Simulation summary

We ran r²SCAN on Fe1 Ga1 Ni1 V1 (space group I4̄m2, no. 119) and found that its B0 is 186 GPa.

We ran r²SCAN on Bi1 Pd9 Ti2 (space group P4/mmm, no. 123) and found that its plasma frequency is 2.46 eV, its rms electron group velocity at EF is 2.87 ×10⁵ m/s, its product of electrical resistivity ρ and carrier mean free path λ is 26.4 ×10⁻¹⁶ Ω m², its smallest principal plasma frequency is 1.78 eV, its maximum Drude plasma frequency is 2.74 eV and its product of resistivity and electron mean free path along the most favourable axis is 21.5 ×10⁻¹⁶ Ω m².